When a neutral missing Fe atom in spinel iron thiochromite in Fd$\bar{3}$m, #227 (supercell of 28 atoms) is calculated with r²SCAN, the average outward displacement of the defect's nearest neighbors is 0.017 Å and the largest displacement of a host atom is 0.070 Å.
We ran GGA-PBEsol on Ru$_{5}$Ta$_{2}$Ti$_{3}$ in P2/m, #10 and found that its formation enthalpy is -0.58 eV/atom.
We ran GGA-PBE on InGaPSb in P3m1 and found that its lattice parameter a is 4.273 Å, its lattice parameter c is 7.168 Å, its ρ is 4.941 g cm⁻³, its average distance from each atom to its closest neighbor is 2.594 Å and its minimum distance between any two atoms is 2.550 Å.
When a (001) slab of monoclinic AlGaO$_{3}$ in C2/m, #12 (thickness t = 22.0 Å) is calculated with PET-OMAD-S (machine-learned potential), the surface energy σ is 2.09 J/m^2.